- the reaction CH2* → CH* + H* on Sc/Si-terminated ScSi(010) (axes c < a < b): rev-vdW-DF2 (remark: this method missed its lab check) activation barrier from the adsorbed reactant 0.93 eV
- α-AlF3(01-12) at its fivefold site, ligand transfer F* + B(CH3)3 → CH3* + BF(CH3)2, which hands CH3 to a top Al atom (originally bonded to 5 F), 1.92 nm² cell: r²SCAN+rVV10 (remark: this method missed its lab check on barriers) activation barrier (from the adsorbed state) 0.67 eV, transition-state energy (relative to the separated reactants) -0.07 eV, reverse barrier (from the adsorbed products) 0.10 eV, overall barrier (largest rise from any state to a later one, desorption included) 1.99 eV
- wurtzite GaN alloyed with Be and Hf at 4.17% and 4.17% of the cation sites, respectively, σ = 0, single SQS configuration, Ga44Be2Hf2N48: DFT (PBEsol) (remark: not checked against measurements) electromechanical coupling kt² 1.7 %
- amorphous HfO2 surface with OH at an areal density of 6.7 nm⁻², C atom (bonded to 3 H and Si; one of 3 alike) of intact adsorbed SiMe3(OH), surface coverage 0.84 nm⁻²: r²SCAN on r²SCAN+rVV10 geometries (remark: one small patch, and a learned potential made the glass) Bader charge of C (ground state) -0.71 e, Bader charge of C (with the core hole, counting its charge) -1.39 e, adsorbate's gain of Bader electrons with the core hole (which overstates the charge transfer) 0.09, range of the initial-state C 1s shifts over the like atoms (highest less lowest) 0.09 eV
- the gas-phase protolysis Pt(CH3)3Cp + N2H4 → Pt(NH2NH)(CH3)2Cp + CH4: PW6B95-D3(BJ)//ωB97X-D3(BJ) (remark: the same calculation in ωB97M-V missed its lab check on transition metals' reaction enthalpies) reaction enthalpy at 298 K -3.7 kJ/mol
- amorphous In-Zn oxide (In:Zn = 1:5), Zn atom (with a share of the trapped electrons; neighbours O at 1.97, 2.00 and 2.05 Å; nearest metal In at 2.55 Å; 1.98 Å from the defect) at an O vacancy with one H 4.0 Å away (charge -1; as H on metal; the missing O was bonded to 4 Zn; the metals nearest to the vacant site are In at 1.9 Å, Zn at 2.0 Å, Zn at 2.0 Å, Zn at 2.0 Å and In at 3.2 Å): HSE06 on r²SCAN geometries (remark: such values missed their lab check; a learned potential made the glass; it may ionize in a larger cell; metals trap two of the electrons, and in HSE06 such forms are almost never as stable as charge +1) quadrupole coupling C_Q of ⁶⁷Zn 20.4 MHz, field-gradient asymmetry η 0.38
- Zn segregated at the Σ9 (114)[1-10] symmetric tilt grain boundary in fcc Cu, 1 solute atom per 1.08 nm²: DFT (r2SCAN) (remark: not checked against measurements) free-surface segregation energy from a substitutional site in bulk Cu (negative if bound) (solute left where the cleavage finds it) -0.22 eV
- bare hexagonal La2O3(0001), ordered monolayer of the thiol C10H5F17S (R-SH → RS* + H*, R = 1H,1H,2H,2H-perfluorodecyl, H* on a surface anion), surface density 2.99 molecules per nm², 2 in each cell: rev-vdW-DF2 (remark: not checked against measurements; includes a rearrangement of the surface) reaction energy per molecule (from the uncoated surface and the gas, negative if favourable) -1.68 eV, reaction energy per area (from the uncoated surface and the gas, negative if favourable) -5.0 eV/nm²
- amorphous In-Zn oxide (In:Zn = 2:1), In atom (bonded to 5 O; to 6 O without the defect; 2.43 Å from the defect) at an O vacancy with one H 2.5 Å away (charge -1; as H on metal; the missing O was bonded to 4 In; the metals nearest to the vacant site are In at 1.6 Å, In at 1.9 Å, In at 2.4 Å, In at 2.6 Å and Zn at 3.6 Å): HSE06 on r²SCAN geometries (remark: such values missed their lab check, which had only other elements; a learned potential made the glass; it may ionize in a larger cell; metals trap two of the electrons, and in HSE06 such forms are almost never as stable as charge +1) quadrupole coupling C_Q of ¹¹⁵In -62 MHz
- hexagonal Ti5Si3 (space group P6_3/mcm, no. 193), diffusion of interstitial Ge: DFT (r2SCAN) magnetic moment of Ge (in the lowest state) 0 μB, relaxation volume (in the lowest state) 14.6 Å³, shortest Ge-Ti distance (in the lowest state) 2.61 Å, shortest Ge-Si distance (in the lowest state) 3.01 Å
- F⁻/NH4⁺ attack on the Si–O bond of Si(NH2)2(OH)–OSiH3 (SiON cluster model) in water, with 3 extra water molecules treated explicitly, 1 mol L⁻¹ preassembled etchant, via an associative pathway: ωB97M-V/C-PCM//B3LYP-D4 (remark: this method missed its lab check) Gibbs energy of the reactant complex relative to the separated reactants (25 °C) 17.2 kJ/mol, Gibbs energy of the first transition state relative to the separated reactants (Si-O forms and H transfer, 25 °C) 60.6 kJ/mol, Gibbs energy of the first intermediate relative to the separated reactants (adduct, 25 °C) 0.8 kJ/mol, Gibbs energy of the second transition state relative to the separated reactants (H transfer, 25 °C) 37.7 kJ/mol, Gibbs energy of the second intermediate relative to the separated reactants (adduct, 25 °C) -3.0 kJ/mol, Gibbs energy of the third transition state relative to the separated reactants (Si-F forms, 25 °C) 30.7 kJ/mol
- α-cristobalite SiO2(101) with 4.9 single silanols per nm², reaction O-ZnMe* + NH3 → O-Zn(NH2)* + CH4 (co-reactant's ligand exchange; following O-H* + ZnMe2 → O-ZnMe* + CH4; the grafted Zn is bonded to one O of the surface), 1.63 nm² cell: transition-state theory on HSE06-D3(BJ)//r²SCAN+rVV10 with a ωB97M-V cluster correction (remark: r2SCAN+rVV10 missed its lab check on barriers) log10 of the rate of crossing the barrier in s⁻¹ (from the gas at 1 Torr, per free site, 200 °C) -0.7, log10 of the rate of crossing the barrier in s⁻¹ (from the gas at 1 Torr, per free site, 300 °C) -0.3, log10 of the rate of crossing the barrier in s⁻¹ (from the gas at 1 Torr, per free site, 400 °C) 0.1, log10 of the rate constant of crossing the barrier in s⁻¹ (from the adsorbed state, 100 °C) -2.4, log10 of the rate constant of crossing the barrier in s⁻¹ (from the adsorbed state, 200 °C) 0.7, log10 of the rate constant of crossing the barrier in s⁻¹ (from the adsorbed state, 300 °C) 2.6
- the aqueous cleavage of the Si-O bond of SiF3-OAl(OH)2(H2O) (a cluster model of a silicate of Al) by F⁻, 3 further explicit waters, etchant at 1 mol/L, associative path: PBE0-D3(BJ)/SMD//B3LYP-D4 (remark: this method missed its lab check; the metal has fewer neighbors than in many solids, so may react far more easily than its film; the metal may hold too few waters; forms with a further bridge, which can be much lower, were left out) Gibbs energy barrier at 25 °C (largest rise from the reactants or any minimum reached first) 32.4 kJ/mol, log10 of the Eyring rate per bond in s⁻¹ (25 °C, 1 mol/L of etchant) 7.1
- the reaction H2* + Cl* → HCl* + H* on Al-terminated γ-TiAl(110) precovered with 11.0 Cl per nm², 1.37 nm² cell: optB88-vdW//rev-vdW-DF2 (remark: the same calculation in rev-vdW-DF2 missed its lab check on clean surfaces' barriers; the surface itself rearranges; the layer rearranges into a lower form than its reference; the layer has a lower arrangement that the search missed; the barrier may be too high, as the path starts above the reactants' lowest state; may include a further rebuilding of the surface; the layer is metastable) activation barrier from the separately adsorbed reactants 3.16 eV
- bixbyite Y2O3, N on the O site neighboring a vacant Y site, charge +1, spin 1/2, on the Y site with 6 O at a mean 2.28 Å, about C1 symmetry, nucleus: O with 1 N at 1.36 Å and 3 Y at 2.43 to 2.74 Å, 1.36 Å from the atom with the most spin, mean of 2 alike: r²SCAN on HSE06 geometries (remark: in a test radical the isotropic part was over 25% off the all-electron value) isotropic ¹⁷O hyperfine coupling a -25.5 MHz, axial ¹⁷O hyperfine coupling b (A∥ = a + 2b) -26.3 MHz
- uncharged 180° wall between polar domains in NbOI2-structured monolayer TiOI2, started between two chains, two walls per 2 cells: r²SCAN+rVV10 (remark: not checked against measurements; the wall may be at a saddle, and functionals differ widely) wall energy (negative if stripes are preferred) 0.35 meV/Å, peak polar displacement between the walls as a share of the uniform layer's 1
- beta-Si3N4 (space group P6_3/m, no. 176), Ag on the Si site, charge -1, spin 1, about Cs symmetry, nucleus: N with 2 Si at 1.67 to 1.68 Å and 1 Ag at 2.08 Å, 2.08 Å from the atom with the most spin: hybrid DFT (HSE06) principal ¹⁴N hyperfine value (smallest in size) 12.2 MHz, principal ¹⁴N hyperfine value (middle in size) 12.4 MHz, principal ¹⁴N hyperfine value (largest in size) 42.8 MHz, core-polarization part of the isotropic ¹⁴N hyperfine coupling -9.94 MHz
- anatase TiO2 with 1 Sb for Ti and 1 N for O in 16 formula units, lowest arrangement found, stress-free, space group Pm: HSE06 on r²SCAN+rVV10 geometries (remark: not checked against measurements) theoretical band gap 3.1 eV
- a-SiOₓ (x = 1.5, Si44O66 model), reaction Si-O + NH3 → Si-NH2 + H-O of one molecule with one Si-O bond, single bond of length 1.63 Å chosen for a low saddle-point energy, nearest neighbours 3 O and 1 Si for the attacked Si and 2 Si for the leaving O, angle at the latter 157°: r²SCAN+rVV10 (remark: barely checked against measurements; the glass is a bond-switching model; probably about 0.2 eV too low, to judge by coupled cluster on molecules; the highest of 2 saddles; a higher saddle may lie on the way) transition-state energy (relative to the free gas and the empty glass) 0.84 eV, activation barrier (from the molecule's lowest state beside the bond) 1.24 eV
- cubic ordered Ga0.25Al0.75P (space group P-43m, no. 215), interstitial Si, alloy with an ordered atomic arrangement: G0W0 from r²SCAN + r²SCAN relaxation energies (remark: a lower state may be missing; the guest may have taken a host atom's site; an unsure finite-size correction; not converged with the cell's size; not checked against measurements) transition level above valence band (+4/+2) 0.69 eV
- zircon-type ZrSiO4, N on the O site neighboring a vacant O site, charge 0, spin 1/2, about Cs symmetry, nucleus: N with 1 Si at 1.64 Å and 2 Zr at 2.11 to 2.12 Å, part of the defect, 1.64 Å from the atom with the most spin: hybrid DFT (HSE06) (remark: this charge is never the stable one) principal ¹⁴N hyperfine value (smallest in size) 8.32 MHz, principal ¹⁴N hyperfine value (middle in size) 8.70 MHz, principal ¹⁴N hyperfine value (largest in size) 27.3 MHz, core-polarization part of the isotropic ¹⁴N hyperfine coupling -5.71 MHz
- indium gallium oxide (amorphous, 2 In per 1 Ga), O atom (bonded to 2 In and 1 Ga; 3.98 Å from the defect) at an O vacancy (charge +2; the missing O was bonded to 2 In and 1 Ga; nearest metals In at 2.0 Å, In at 2.1 Å, Ga at 2.4 Å, In at 2.9 Å and Ga at 3.4 Å): HSE06 on r²SCAN geometries (remark: such values missed their lab check; a learned potential made the glass; includes a lasting rearrangement of the glass) quadrupole coupling C_Q of ¹⁷O 6.34 MHz
- gas-phase dissociative ionization e⁻ + MnCp(CO)(NCMe) → MnCp(CO)⁺ + MeCN + 2 e⁻, NCMe: acetonitrile: r²SCAN-D4//ωB97X-D3(BJ) (remark: not checked against measurements; a ground state's spin is unsure) thermochemical threshold energy at 0 K 7.46 eV
- anatase TiO2(101) with a fluorinated surface of 5.2 terminal and 5.2 bridging F per nm², etch step *TiF + HCl(g) → *TiF-Cl + H (on 1 O), where Cl is shared with Ti (HCl splitting its H-Cl bond), at a site with one Ti that starts bonded to O at 1.86, O at 1.93, O at 1.93, O at 1.96, O at 2.00 and F at 1.98 Å, 1.16 nm² cell: transition-state theory on r²SCAN+rVV10 (remark: not checked against measurements; a lower path may exist) log10 of the rate of crossing the barrier in s⁻¹ (from the gas at 1 Torr, per free site, 25 °C) -27.7, log10 of the rate of crossing the barrier in s⁻¹ (from the gas at 1 Torr, per free site, 250 °C) -14.9, log10 of the rate of crossing the barrier in s⁻¹ (from the gas at 1 Torr, per free site, 600 °C) -8.0, log10 of the rate constant of crossing the barrier in s⁻¹ (from the adsorbed state, 25 °C) -21.8, log10 of the rate constant of crossing the barrier in s⁻¹ (from the adsorbed state, 250 °C) -7.8
- rutile TiO2 with 4 V for Ti and 1 Ti vacancy in 16 formula units, lowest arrangement found, stress-free, space group C2, the ideal rutile cell's axes a ≤ b, single domain at 0 K and fixed strain: r²SCAN+rVV10 with PBEsol's Born charges and ε∞ (remark: this method missed its lab check; functionals disagree on how polar it is; the cell is polar, so this may be a frozen ferroelectric's response; undoped rutile TiO2 comes out much too soft) mean static permittivity 175, static permittivity along a 189, static permittivity along b 189, static permittivity along c 147
- monoclinic YAl3N4 (space group Cm, no. 8), Pt on the Al site, chemically ordered alloy, 2a site, 4 N neighbors, mean bond length 1.95 Å: DFT (r2SCAN) (remark: the spin is unsure) unpaired electrons (charge +3) 0.0, unpaired electrons (charge +2) 1, unpaired electrons (charge 0) 1, unpaired electrons (charge -1) 0.0, unpaired electrons (charge -2) 1, unpaired electrons (charge -3) 0.0
- reaction Rh(cod)(Cp)* + O* → Rh(Cp)* + cyclo[CH(O)CH2CH2CHCHCH2CH2CH]* on Rh(211) precovered with 7.9 O per nm², 1.78 nm² cell, cod: 1,5-cyclooctadiene: optB88-vdW//rev-vdW-DF2 (remark: the same calculation in rev-vdW-DF2 missed its lab check on clean surfaces' barriers; the surface itself rearranges; the layer rearranges into a higher form than its reference, and a lower one may exist; an adsorbate's ring lies on the surface, and has nearly left its metal; the barrier may be too high, as the path starts above the reactants' lowest state; the barrier may be too low, as DFT didn't follow the whole path; DFT didn't follow the whole path) activation barrier from the separately adsorbed reactants 1.34 eV
- triclinic ordered GeSe0.25S0.75 (space group P-1, no. 2), Sc on the Ge site, ordered alloy, Wyckoff position 2i, coordinated by 3 S at an average distance of 2.44 Å: r²SCAN+rVV10 distance from the Sc atom to its nearest neighbour, S (charge +1) 2.52 Å, displacement of the Sc atom from the lattice site (charge +1) 0.37 Å
- gas-phase abstraction pathway from Nb(CH3)3Cl2 + O to Nb(CH2)(CH3)2Cl2 + OH: ωB97X-D3(BJ) (remark: a species has a lower, rearranged form) reaction entropy at 298 K and 1 bar 36.1 J/(mol K), zero-point contribution to the reaction enthalpy -12.0 kJ/mol
- MoO2Br2* → MoOBr2* + O* on Mo(321) precovered with 12.6 NH/nm², 1.11 nm² of surface per periodic cell: RPBE//rev-vdW-DF2 (remark: it may split as it lands; a ligand has nearly left the adsorbed molecule; the barrier may be far too high, as the top wasn't joined to the reactant; no saddle, as the path falls straight to the products) energy of the proposed path's top above the adsorbed reactant 0.47 eV
- single Se atom on free-standing graphene with a divacancy whose 4 edge carbons are substituted by N: RPBE-D3(0) on r²SCAN+rVV10 geometries (remark: r2SCAN+rVV10 missed the one such barrier measured; the top is no saddle, but the path's highest minimum; partly strain, at r2SCAN+rVV10's lattice constant) energy relative to the free atom (at the transition state for passing through) -0.66 eV
- Cl on O's site in amorphous In-Ga oxide (In:Ga = 1:1), at an O site originally bonded to Ga at 1.83 Å, In at 2.11 Å, In at 2.16 Å: DFT (r2SCAN) (remark: a learned potential made the glass; not checked against measurements; one site in one model) Fermi level, counted upwards from the conduction band minimum, at which the ion takes two electrons and parts into a neutral O vacancy and a distant ion (charge +1) 0.94 eV